an adlayer of atomic Si on Si-terminated PtSi(011) (axes b < a < c), 1.58 nm² cell; RPBE//rev-vdW-DF2 (remark: not checked against measurements); adlayer formation energy per adsorbate at 0.6/nm², with gaseous SiH<sub>4</sub> and H<sub>2</sub> as reference states 0.24 eV; adlayer formation energy per adsorbate at 10.1/nm², with gaseous SiH<sub>4</sub> and H<sub>2</sub> as reference states 0.10 eV; adlayer formation energy per adsorbate at 12.7/nm², with gaseous SiH<sub>4</sub> and H<sub>2</sub> as reference states 0.14 eV; adlayer formation energy per adsorbate at 15.8/nm², with gaseous SiH<sub>4</sub> and H<sub>2</sub> as reference states 0.17 eV
gaseous BH2(NHtBu), name: (tert-butylamino)borane; CCSD(T)//ωB97X-D3(BJ); vertical ionization energy 9.98 eV
intermediate complex in the ligand exchange YCl<sub>3</sub> + Al(CH<sub>3</sub>)<sub>3</sub> → Y(CH<sub>3</sub>)Cl<sub>2</sub> + Al(CH<sub>3</sub>)<sub>2</sub>Cl in the gas phase, singlet, with both the reactant and the product bonds; ωB97M-V//ωB97X-D3(BJ) (remark: not checked against measurements); relative enthalpy at 298 K (vs. separated reactants) -137.0 kJ mol⁻¹
cubic CdS [F-43m], Co substituting for Cd; HSE06 (remark: this method missed its lab check); sole stable charge state 0.00 e
W(110) (clean surface), reaction NMe3 → C3H8N* + H* (by C-H scission; NMe3 = trimethylamine), in-plane cell area 1.13 nm², pressure of the gas 10 Pa; transition-state theory on r²SCAN+rVV10 (remark: this method missed its lab check on sticking probabilities); Arrhenius activation energy at 250 °C, relative to the adsorbed state 0.42 eV; base-10 logarithm of the Arrhenius A factor for reaction from the adsorbed precursor state in s⁻¹ at 250 °C 12.5; log10 of the surface reaction rate constant relative to the adsorbed state, k in s⁻¹, T = 250 °C 8.4; lg(k<sub>rev</sub>/s⁻¹), T = 250 °C -2.3; lg of the reactive collision probability at the surface at 250 °C 0.0
Al<sub>0.25</sub>Ga<sub>0.75</sub>N capped with Si<sub>3</sub>N<sub>4</sub> on its polar surfaces, N atom (bonded to 3 Ga at 1.88 Å; 5.6 Å from the defect's centre; 0.8 Å into the Al0.25Ga0.75N from the interface at the N face (000-1) of Al0.25Ga0.75N) at an N vacancy (charge -1; 2.3 Å into the amorphous Si3N4 from the interface at the N face (000-1) of Al0.25Ga0.75N) in a stack; HSE06 ΔSCF (remark: atoms' shifts narrowly missed their lab check; one small model of the interface; includes a wider rearrangement of the stack; a bond of the stack has broken); N 1s core-level shift relative to the same atom in the defect-free structure -0.17 eV
2H-MoSe<sub>2</sub> [P6<sub>3</sub>/mmc], Zr substituting for Mo, under the most favourable growth conditions for the dopant, Δμ_Zr = -2.45 eV and Δμ_Mo = 0 eV relative to the elemental phases; r²SCAN+rVV10 with HSE06 band edges (remark: a lower state may be missing; the defect may not keep this charge in a larger cell; not checked against measurements); formation energy at the VBM for charge state +1 1.84 eV
H-covered Ge(001)-2×1, strained by −3.0% in its plane, reaction H* + H* → H2(g) (recombinative desorption) with one atom from each of two neighbouring top atoms that aren't dimerised (GeH-H and GeH-H), 2.41 nm² cell; HSE06-D3(BJ)//r²SCAN+rVV10 (remark: not checked against measurements); reaction energy to the separated products -0.02 eV; pre-desorption reaction energy (to adsorbed products) -0.04 eV; energy needed to release the adsorbed product into the gas phase 0.02 eV
CH3Cl adsorbed on Si-terminated Mo3Si(110); r²SCAN+rVV10//rev-vdW-DF2 (remark: the same calculation in rev-vdW-DF2 missed its lab check on binding energies); free energy of adsorption with harmonic vibrational contributions at 200 °C and 10 Pa 0.54 eV; free energy of adsorption with harmonic vibrational contributions at 300 °C and 10 Pa 0.76 eV; free energy of adsorption with harmonic vibrational contributions at 400 °C and 10 Pa 0.97 eV
am-In<sub>2</sub>O<sub>3</sub>, O atom (bonded to 3 In; to 4 In without the defect; 1.86 Å from the defect) at an O vacancy (charge +2; the missing O was bonded to 4 In; nearest metals In at 2.1 Å, In at 2.2 Å, In at 2.3 Å, In at 2.7 Å and In at 3.5 Å); r²SCAN (remark: not checked against measurements; a learned potential made the glass; the structure isn't a minimum in HSE06; includes a lasting rearrangement of the glass; without the cell's charged background, about 0.2 eV higher per unit of positive charge; with the core hole its sign may differ); initial-state contribution to the O 1s binding energy shift from the average over O atoms in the defect-free film 0.34 eV; change in the atom's initial-state O 1s binding energy on introducing the defect 0.10 eV
O_i in a-In-Ga-Zn-O (In:Ga:Zn = 1:1:2), site with a peroxide configuration at q = 0, O–Ga = 1.94 Å and O–Zn = 1.98, 2.24 Å on one O, O–Zn = 2.09, 2.22 Å on the other; HSE06 (remark: a learned potential made the glass; not checked against measurements, and a related check on crystals missed; a single hole may be bound too weakly; one site in one model); effective correlation energy U -0.83 eV
gas-phase reaction Cu(triaz) → Cu + triaz, triaz: 1,3-diisopropyltriazenido; ωB97M(2)//PBE0-D3(BJ) (remark: not checked against measurements); bond strength as the dissociation enthalpy at T = 298 K 278.8 kJ mol⁻¹
RuAl [Pm-3m], V on Al's site at the antiphase boundary on (112), with a shift of 1/2[11-1], after sliding sideways from the ideal structure; PBEsol on r²SCAN geometries (remark: not checked against measurements); segregation energy at the site closest to the fault plane (negative = bound) -0.023 eV
amorphous indium-gallium oxide (3:1 In:Ga), In atom (bonded to 6 O; to 5 O without the defect; 3.88 Å from the defect) at interstitial H (charge +1; as a hydroxyl; nearest metals In at 2.6 Å, In at 2.7 Å, In at 2.8 Å, In at 2.9 Å and In at 3.0 Å); LAK on r²SCAN geometries (remark: such values missed their lab check, which had only other elements; a learned potential made the glass; includes a lasting rearrangement of the glass); nuclear quadrupole interaction constant C_Q(¹¹⁵In) 286 MHz
gaseous RhOCl, name: chlorooxorhodium; ωB97M-V//ωB97X-D3(BJ) (remark: the singlet is spin-contaminated, so the true gap is probably about twice this); S–T gap E<sub>singlet</sub> − E<sub>triplet</sub> (without ZPVE) 0.26 eV
ZnSe [F-43m], indium on a zinc site at a coherent twin boundary (CTB) on (111), rotational twin, charge state +1; PBEsol on r²SCAN geometries (remark: not checked against measurements); dopant segregation energy at the site closest to the fault plane, taken from the side of the polar fault with the lower dopant energy, negative values meaning segregation is favored -0.008 eV; minimum segregation energy over sites near the planar fault, for the side of the polar fault on which the defect has the lower energy, negative if bound to the fault -0.007 eV